First-principles data

Compound  Symmetry  Case  Method  Volume per atom [Å3/atom]
trigonal Ga2In4P5As  P3m1, trigonal  -  PET-MAD-S 1.6 (machine-learned potential)  24.3
hexagonal Ca-Rh compound CaRh5  P6/mmm, hexagonal  -  BEEF-vdW  17.5
VIr3Ga2  P4/mmm  at 5 GPa  r²SCAN  13.5
trigonal Bi6SeTe8  P3m1, trigonal  -  r2SCAN+rVV10  34.4